TiWSi2 [Pmc21, #26], +1.5% [010] uniaxial strain, lateral dimensions fixed by r2SCAN -> calculated band gap 0.00 eV
zinc-blende ZnS [F-43m, #216], +1.6% uniaxial strain parallel to [111] by GLLB-SC -> calculated band gap 3.63 eV [experiment: unstrained ZnS (zincblende, F-43m): band gap = 3.68 eV (300 K)]
TaNbO5 [Pmc21] by HSE06@PBE -> calculated band gap 4.55 eV
Al3BSb2As2 [Pmm2] by HSE06 -> calculated band gap 0.53 eV
Lu3GaO6 [R3, #146], lattice fixed to that of GaSc3O6 by PBEsol -> calculated band gap 4.33 eV
SnHfSr2O6 [I4/m, #87], under biaxial strain of -1.5% in the (001) plane, other dimensions fixed by PBEsol -> calculated band gap 4.45 eV
HfMg2GeO6 [R3, #146] by r2SCAN0 -> calculated band gap 7.27 eV
WZnO3 [R-3c, #167], +1.5% [11-20] uniaxial strain, lateral dimensions fixed by PBEsol -> calculated band gap 0.00 eV
tungsten disulfide (WS2), sheet, +2% in-plane biaxial strain by HSE06 -> calculated band gap 2.03 eV
InCaAs [P-62m, #189], lattice fixed to that of CaAgAs by MS2 -> calculated band gap 0.00 eV
AlInCu2O4 [P2/m, #10] by GW (G0W0@PBE) -> calculated band gap 2.27 eV
Lu2PCl2Br [P2/m, #10] by HSE06 -> calculated band gap 2.61 eV